{"formula": "La3AgSnS7", "sg": "P63", "xc": "r²SCAN+rVV10", "formation energy per atom [eV per atom]": -1.78}